optB88-vdW//rev-vdW-DF2 run on RuO4* on H-precovered Ru(0001), 11.8 H nm⁻², 1.02 nm² cell (remark: the same calculation in rev-vdW-DF2 missed its lab check on clean surfaces; it may split as it lands; an adsorbed state may be short-lived; a ligand has nearly left the adsorbed molecule) finished: ΔE_ads relative to the clean surface (positive = weaker adsorption) = 1.20 eV